First-principles data

4H-SiC (space group P63mc) (started as P63mc (form 2)) was studied in revPBE+D3(BJ) (remark: doubtful: it includes the strain energy of another functional's geometry), where its ΔE (vs. R3m phase) equals -0.16 meV/atom.